{"formula": "a free-standing (100) film of 2 cation layers cut from polar orthorhombic (Pca21) Hf0.5Zr0.5O2", "case": "polar axis c, Hf and Zr in alternate planes, with 2 H2O taken up on each face per 26 Å² cell", "xc": "LDA on r2SCAN+rVV10 geometries", "remark": "not checked against measurements; sensitive to the arrangement of H", "vacuum level (VL) offset of the +P face with respect to the −P face [eV]": -0.15}
{"formula": "isolated slab with 5 metal-atom layers built from bulk ferroelectric Pca21 ZrO2 in the (111) orientation", "case": "polar axis along c, 1 O per surface replaced by 2 Cl each, per 46 Å² cell", "xc": "r2SCAN+rVV10", "remark": "not checked against measurements; it may have no barrier to the lower form; only metastable", "vacuum level (VL) offset of the +P face with respect to the −P face [eV]": -1.60, "ΔIP vs. bare film (bulk VBM reference, mean of both surfaces) [eV]": 0.64}
{"formula": "a free-standing (001) film of 12 cation layers cut from polar orthorhombic (Pca21) HfO2", "case": "polar axis c, with 2 H2O taken up on each face and 1 × (H⁺ taken off on the positive face and H⁺ added on the negative face) per 26 Å² cell", "xc": "r2SCAN+rVV10", "remark": "not checked against measurements; sensitive to the arrangement of H", "vacuum level (VL) offset of the +P face with respect to the −P face [eV]": 1.28}
{"formula": "isolated AlN(0001) slab of 2 cation planes built from the P6_3mc wurtzite phase", "case": "2×2 supercell, 3 F⁻ adsorbed on the positive surface and as many H⁺ on the negative surface per 33 Å² cell", "xc": "LDA on r2SCAN+rVV10 geometries", "remark": "not checked against measurements; sensitive to the arrangement of H", "vacuum level (VL) offset of the +P face with respect to the −P face [eV]": 4.40}